Computed values

DFT (r2SCAN) predicts that an O atom (bonded to 1 In and 2 Ga; 2.76 Å from the defect) at an O vacancy holding one H (charge -1; as H on metal; the missing O was bonded to 2 In and 1 Ga; nearest metals In at 1.8 Å, In at 2.2 Å, Ga at 2.9 Å, Ga at 3.2 Å and Ga at 3.2 Å) in amorphous In-Ga-O with In:Ga = 2:1 (remark: such values missed their lab check; a learned potential made the glass; it may ionize in a larger cell; metals trap two of the electrons, and in HSE06 such forms are almost never as stable as charge +1) has a C_Q(¹⁷O) of 4.96 MHz and an EFG asymmetry parameter η of 0.14.

HSE06-D3(BJ)//r2SCAN+rVV10 with a ωB97M-V cluster correction gives the etch step (*Si)SiCl3 + H2O(g) → *SiH + SiCl3(OH)(g) (H2O breaking the last Si-Si back bond) on H-Si(111) surface with each top Si atom singly terminated (simulation cell of 1.15 nm²) (remark: r2SCAN+rVV10 missed its lab check on barriers) an activation energy E_a with respect to the adsorbed reactant state of 1.92 eV, an E_TS (relative to separated reactants) of 1.74 eV, a ΔE‡_rev (adsorbed products → TS) of 2.66 eV and an effective barrier (largest energy rise from an earlier to a later state along the pathway, including desorption) of 1.92 eV.

r2SCAN+rVV10 gives pyrrole adsorbed on Si0.5Ge0.5(100)-(2×1), with one H on each dimer atom (coverage 0.82 × 10¹⁴ cm⁻², molecular state) (remark: not checked against measurements; one random arrangement of the alloy) an E_ad (negative values indicate attraction to the surface) of -0.32 eV.

LAK on r2SCAN geometries predicts that an O atom (bonded to 2 In and 2 Zn; to 1 In and 3 Zn without the defect; 3.61 Å from the defect) at an O vacancy holding one H (charge -1; as H on metal; the missing O was bonded to 1 In and 3 Zn; nearest metals Zn at 1.6 Å, Zn at 1.8 Å, In at 2.0 Å, Zn at 2.1 Å and Zn at 3.5 Å) in non-crystalline In–Ga–Zn oxide with [In]:[Ga]:[Zn] = 1:1:4 (remark: such values missed their lab check; a learned potential made the glass; it may ionize in a larger cell; metals trap two of the electrons, and in HSE06 such forms are almost never as stable as charge +1) has a C_Q(¹⁷O) of -1.40 MHz.

LAK on r2SCAN geometries gives a Ga atom (bonded to 4 O at 1.82 to 1.87 Å) (the higher in coupling of 2 such) in non-crystalline In–Ga–Zn oxide with [In]:[Ga]:[Zn] = 1:1:2 (non-defective cell, melt-quench realization 6) (remark: such values missed their lab check; a learned potential made the glass; the sign means little, as η is near 1) a ⁷¹Ga QCC (C_Q) of 14.4 MHz.

r2SCAN+rVV10 predicts that the reaction Mo(CO)6 → Mo(CO)5* + CO on H-terminated 4H-SiC(0001) (one H per surface Si atom) (A = 0.98 nm² per cell) (remark: not checked against measurements; on the hexagonally stacked one of this polytype's two terraces) has a ΔE_r for forming the adsorbed products from the non-interacting reactants of 0.79 eV, a net reaction energy with reactants and products at infinite separation of 0.94 eV and a ΔE_des (gaseous product) of 0.15 eV.

ωB97M-V//ωB97X-D3(BJ) predicts that the gas-phase dissociation AlMe(hfac)⁻ → Al(hfac)⁻ + CH3 (hfac: hexafluoroacetylacetonato) (remark: not checked against measurements; a ground state's spin is unsure) has a dissociation energy D_0 of 2.21 eV.

r2SCAN+rVV10 gives SiH2Cl2 on θ = 0.5 ML O (threefold hollows, 2×1) on Mo(110) (coverage 0.89 per nm², reacted: split into SiH2Cl (on O) and Cl (on Mo), 1 Si-Cl bond opened) (remark: not checked against measurements; other products may be lower) an energy of reactive adsorption from the gas phase, negative for exothermic adsorption of -1.93 eV.

r2SCAN ΔSCF on r2SCAN+rVV10 geometries gives a Ru atom (in C9H9O3Ru; bonded to 7 C) of the adsorbed product of the step Ru(dmbd)(CO)3 → C9H9O3Ru* + H* (Ru(dmbd)(CO)3 dissociates at a C-H bond of one of the diene's methyls; dmbd = 2,3-dimethylbutadiene) on bare Ru(0001) surface (adsorbed at an areal density of 0.99/nm²) (remark: not checked against measurements; the product may have lower forms; less sure for a transition metal in a compound) an initial-state part of the Ru 3d5/2 shift (relative to Ru bonded to 7 C in gaseous Ru(dmbd)(CO)3, after adding the adsorbate-free surface's work function) of 1.16 eV.

RPBE//r2SCAN+rVV10 gives the removal of one surface atom as SiF4(g) on rearranged form of amorphous Si3N4 with F and NH, after replacing 1.7 N per nm² by 3 F each (surface area of 1.16 nm² per cell) (remark: not checked against measurements; a rebuilt layer, which a real surface needn't reach; an upper bound; one patch of a glass that a learned potential made) an E_rem, lowest value among the sites found, any ligands sourced from the surface of 3.74 eV.

ωB97M-V//ωB97X-D3(BJ) predicts that the gas-phase ion-pair formation e⁻ + SeEtF → SeF⁻ + C2H5⁺ + e⁻ (remark: not checked against measurements) has a thermochemical threshold E_th(0 K) of 8.45 eV.

LAK + Boltzmann transport with a constant mean free path predicts that Li2La2Si3 (No. 63) (r²SCAN geometry, a < c < b setting) (remark: not checked against measurements) has an orbital MR (B ⊥ I, Bλ = 100 T nm, three-axis average) of 11 %, an orbital MR (B ⊥ I, Bλ = 1000 T nm, three-axis average) of 260 %, a longitudinal Lorentz-force magnetoresistance Δρ/ρ_0 (three-axis mean, B × mean free path = 100 T nm) of 4.6 % and a longitudinal Lorentz-force magnetoresistance Δρ/ρ_0 (three-axis mean, B × mean free path = 1000 T nm) of 49 %.

a collision-limit estimate on r2SCAN-D4//PBE0-D3(BJ) predicts that the gas-phase reaction Sc(EtCp)3 → Sc(EtCp)2 + EtCp (remark: not checked against measurements) has a maximum possible log10 k∞ at 200 °C, k∞ in s⁻¹ of -9.3, a maximum possible log10 k∞ at 300 °C, k∞ in s⁻¹ of -4.0 and a maximum possible log10 k∞ at 400 °C, k∞ in s⁻¹ of -0.3.

HSE06-D3(BJ)//r2SCAN+rVV10 with a ωB97M-V cluster correction gives the etch step (*Ge)2(*GeCl)GeCl + Br2(g) → (*Ge)2GeBrCl + *GeBrCl (Br2 breaking the Ge-Ge dimer bond) on (2×1)-reconstructed Ge(100) surface with each dimer atom capped by a single Cl (simulation cell of 1.28 nm²) (remark: not checked against measurements) an E_ads of the reactant (negative if bound) of -0.22 eV and a product energy relative to the separated reactants of -0.91 eV.

r2SCAN with semicore states gives an O atom (bonded to 1 Ga and 3 Zn at 1.87 to 2.06 Å) (the higher in coupling of 2 such) in amorphous Ga-Zn-O with Ga:Zn = 1:5 (non-defective cell, melt-quench realization 1) (remark: such values missed their lab check; a learned potential made the glass) a C_Q(¹⁷O) of 2.19 MHz.

r2SCAN+rVV10 gives the reaction aniline → NHPh* + H* (by N-H scission, opening one of the surface's Si-O bonds) on SiO2(101) in the α-cristobalite phase functionalized with Si-H groups at 4.9 nm⁻² (A = 1.63 nm² per cell) a net Bader charge of the reacting Si atom at the TS of 3.20 e, a net Bader charge of the reacting O atom at the TS of -1.55 e, a net Bader charge of the reacting N atom at the TS of -1.46 e and a net Bader charge of the reacting H atom at the TS of 0.61 e.